YIrSi (space group No. 62)
functional: r2SCAN meta-GGA
minimum over directions of the r2SCAN phonon-limited resistivity ρ at room temperature: 40.88 μΩ·cm
resistivity anisotropy ρ_max/ρ_min (r2SCAN): 2.28
ρph(77 K) from Ziman's formula with r2SCAN: 8.79 μΩ·cm
phonon-limited temperature coefficient of resistivity α (r2SCAN, 300 K): 0.369 % per K
Drude relaxation time at room temperature (r2SCAN): 12.6 fs
Drude plasma frequency calculated with r2SCAN: 2.65 eV

olivine-type Ca2GeO4 (100) surface
functional: r2SCAN meta-GGA
valence band maximum below the vacuum level: 4.8 eV

Na2Si2O5 (space group No. 37)
functional: HSE06 hybrid DFT
calculated minimum direct band gap: 6.29 eV
crystal density: 2.43 g/cc
ΔE vs. competing phases: 11 meV/atom
measured: Na2Si2O5 (natrosilite (β), P21/c): density 2.48 g/cm³ (measured specific gravity)

VMo2O6 (space group P42/mnm), (110) surface
functional: r2SCAN meta-GGA
surface energy per unit area: 0.9 J/m2

tetragonal BaMoO4
functional: r2SCAN meta-GGA
crystal density: 4.90 g/cc
ΔE vs. competing phases: -114 meV/atom
cohesive energy: 5.91 eV/atom
measured: density 4.975 g/cm³ (scheelite)

L21 Co2FeGe
functional: r2SCAN, with independent particles
film extinction coefficient at 365 nm: 2.79
Re(ñ) of the film at 365 nm: 2.45

Sc6Pt5Ag (space group Immm)
functional: r2SCAN meta-GGA
atomic volume: 18 A^3/atom

GeS (space group No. 36)
functional: HSE06+D3
HSE06 maximum zone-center phonon frequency without the non-analytical term correction: 310 cm^-1
HSE06 intensity of the strongest IR band as a share of the total IR intensity: 39 %
HSE06 integrated intensity of the strongest infrared band: 418 km/mol per formula unit
ΣI_IR/V (all modes, HSE06): 25.00 km/mol per Å³
strongest IR-active phonon frequency from the HSE06 hybrid functional: 223 cm^-1

Pt7SnGe2 (space group I4/mmm)
functional: r2SCAN meta-GGA
lowest mode Grüneisen parameter among Γ-point phonons above 50 cm⁻¹: 2.10
mode Grüneisen parameter of the highest-frequency zone-center phonon: 2.10
pressure coefficient of the highest zone-center phonon frequency: 2.60 cm⁻¹ per GPa
maximum zone-center phonon frequency without the nonanalytic correction: 257 cm^-1
pressure derivative of the highest Raman-active phonon frequency: 2.60 cm⁻¹ per GPa
bulk modulus B under hydrostatic conditions: 208 GPa

LuPdSn (space group P-62m)
functional: r2SCAN meta-GGA
rigidity modulus: 28 GPa
modulus of elasticity: 76 GPa

chalcopyrite BeSiAs2
functional: HSE06 hybrid DFT
calculated energy gap: 1.6 eV

Fe4Ni3 (space group P-1), (013) surface
functional: r2SCAN meta-GGA
work function: 4.9 eV

Zn2Sc2O5 (space group No. 160)
functional: HSE06 hybrid DFT
remark: without LO-TO splitting
top zone-centre optical mode: 686 cm^-1

Sc5SnTe5 (space group C2/m)
functional: Meep, on r2SCAN+rVV10
wire-grid polarizer extinction ratio at 365 nm: 22.9 dB
wire-grid transmittance T at λ = 365 nm: 66 %

Pt2Si (space group I4/mmm)
functional: DFT (PBEsol)
pressure coefficient of the highest zone-center phonon frequency: 3.50 cm⁻¹ per GPa
mode Grüneisen parameter of the highest-frequency zone-center phonon: 2.35
pressure derivative of the highest Raman-active phonon frequency: 1.52 cm⁻¹ per GPa
lowest mode Grüneisen parameter among Γ-point phonons above 50 cm⁻¹: 1.92
bulk modulus B under hydrostatic conditions: 228 GPa
maximum zone-center phonon frequency without the nonanalytic correction: 341 cm^-1

Cu2CoSiO5 (space group No. 15)
functional: r2SCAN+U
net magnetic moment μ: 0.0 μB per atom

CuZn2AlSe4 (space group I-4), temperature: 300
functional: HSE06 hybrid DFT
maximum directional lattice thermal conductivity κ_lat at room temperature (BTE with HSE06 force constants): 7.90 W/m-K
HSE06-BTE average κ_lat at room temperature with no isotope scattering: 7.90 W/m-K
fraction of the scattering of heat-carrying phonons arising from four-phonon (4ph) processes in an HSE06 Boltzmann transport calculation at room temperature: 13.0 %
mean free path above which phonons carry half of the heat at room temperature (Boltzmann transport, HSE06): 145.9 nm
κL along a at room temperature (HSE06, BTE): 7.90 W/m-K
bb component of the lattice thermal conductivity tensor at room temperature (BTE with HSE06 force constants): 7.90 W/m-K

jervisite (NaScSi2O6)
functional: r2SCAN meta-GGA
net magnetic moment μ: 0.0 μB per atom

BaSr3Ti4O12 (space group I4mm)
functional: HSE06 hybrid DFT
crystal density: 5.38 g/cc
ΔE vs. competing phases: 5 meV/atom

AlSiTe3 (space group P-31m)
functional: r2SCAN meta-GGA
calculated Kane energy at the minimum direct band gap: 0.01 eV

Sr2RhO4 (space group I41/acd), (001) surface
functional: r2SCAN meta-GGA
surface energy per unit area: 0.7 J/m2

CsK2Ag3As2 (space group No. 166)
functional: Boltzmann equation in r2SCAN+rVV10
off-diagonal share of the lattice thermal conductivity at room temperature from r2SCAN Boltzmann transport: 6.66 %
max/min LTC anisotropy at room temperature (DFT-r2SCAN + BTE): 1.02
smallest principal value of the lattice thermal conductivity tensor at room temperature from the Boltzmann transport equation with r²SCAN: 1.13 W/m-K
mean relative phonon linewidth at room temperature (BTE, r2SCAN): 2.58 %
BTE-calculated mean phonon thermal conductivity κph at room temperature using the r²SCAN functional: 1.14 W/m-K

Ni5(SO3)4Br2 (space group No. 2)
functional: r2SCAN+U
largest atom-resolved magnetic moment: 1.70 μB
magnetization: 0.00 T
energy change from FM to the most stable non-FM ordering: -10 meV per magnetic atom

Ge2Te3 (space group No. 2)
functional: r2SCAN+rVV10 with the gap of HSE06, with independent particles
film extinction coefficient at 365 nm: 1.41
Re(ñ) of the film at 365 nm: 3.11